First-principles data

Calculations on OH-covered amorphous HfO2 (6.7 nm⁻²) at a HF coverage of 1.7 nm⁻² (1.20 nm² surface cell) with r²SCAN+rVV10 (remark: a rebuilt layer, which a real surface needn't reach; one patch of a glass that a learned potential made) yield a mean Bader charge before modification of surface O bonded to 1 H of the added atoms of -1.33 e, a Q_Bader (mean, after modification) of surface O bonded to 1 added H of -1.31 e, a pre-modification average O–Hf back-bond distance (bonds that remain unbroken) at surface O sites that bind 1 added H of 2.158 Å and a mean interatomic distance along intact O–Hf back bonds in the modified surface, for surface O binding 1 added H of 2.306 Å.
With r²SCAN+rVV10, we obtain for a β-Si3N4(10-10) slab, initially unpassivated, carrying adsorbed chlorine at an areal density of 9.1 atoms/nm² (1.32 nm² surface cell) (remark: a rebuilt layer, which a real surface needn't reach) a mean Bader charge before modification of surface Si bonded to 1 Cl of the added atoms of 3.12 e, a Q_Bader (mean, after modification) of surface Si bonded to 1 added Cl of 3.18 e, a pre-modification average Si–N back-bond distance (bonds that remain unbroken) at surface Si sites that bind 1 added Cl of 1.666 Å and a mean interatomic distance along intact Si–N back bonds in the modified surface, for surface Si binding 1 added Cl of 1.728 Å.
Calculations on germanium (100) surface, initially bare with p(2×2) buckled dimers, after adsorption of 4.7 × 10¹⁴ HBr molecules/cm² (1.28 nm² surface cell) with r²SCAN+rVV10 (remark: a rebuilt layer, which a real surface needn't reach) yield a mean Bader charge before modification of surface Ge bonded to 1 Br of the added atoms of 0.07 e, a Q_Bader (mean, after modification) of surface Ge bonded to 1 added Br of 0.41 e, an avg. Ge-Ge back bond length, surface before modification, intact bonds, surface Ge with 1 added Br of 2.500 Å and a mean Ge–Ge back-bond length after modification, intact back bonds of surface Ge bonded to 1 added Br of 2.480 Å.
With r²SCAN+rVV10, we obtain for initially bare Si(100), with buckled dimers (p(2×2)), after adsorbing 3.4 HCl per nm² (1.18 nm² cell) a mean Bader charge before modification of surface Si bonded to 1 Cl of the added atoms of -0.02 e, a Q_Bader (mean, after modification) of surface Si bonded to 1 added Cl of 0.67 e, an avg. Si-Si back bond length, surface before modification, intact bonds, surface Si with 1 added Cl of 2.352 Å and a mean Si–Si back-bond length after modification, intact back bonds of surface Si bonded to 1 added Cl of 2.375 Å.
Calculations on a slab of AlN(0001) passivated with NH2 on ¾ of its uppermost Al atoms and NH3 on the remaining ¼, after one-for-one replacement of NH2 by Cl to a coverage of 9.0 Cl/nm² (1.00 nm² surface cell) with r²SCAN+rVV10 (remark: the polar slab has an unscreened field) yield a mean Bader charge before modification of surface Al bonded to 1 Cl of the added atoms of 2.50 e, a Q_Bader (mean, after modification) of surface Al bonded to 1 added Cl of 2.49 e, a pre-modification average Al–N back-bond distance (bonds that remain unbroken) at surface Al sites that bind 1 added Cl of 1.890 Å and a mean interatomic distance along intact Al–N back bonds in the modified surface, for surface Al binding 1 added Cl of 1.895 Å.